First-principles data

Within BEEF-vdW, the neutral V_P defect (site 2 of 3) in trigonal InAl5P3As3 (P3m1, No. 156) (36-atom cell) is found to have a near-Fermi-level density of states (DOS, window half-width ≈ 0.4 eV) of 0.217 states/eV per atom. CuAl2-type Ta2Ni was studied in BEEF-vdW, where its near-Fermi-level density of states (DOS, window half-width ≈ 0.4 eV) equals 0.938 states/eV per atom. Within DFT-r2SCAN, trigonal Ni3AuInBi (P3m1, No. 156) is found to have a lattice constant a of 4.447 Å and a c-axis lattice parameter of 5.452 Å. The Li_Hg defect in trigonal CdHgTe2 (P3121, No. 152) (1 in 9) was studied in DFT-PBEsol, where its ΔE_sub equals -0.74 eV.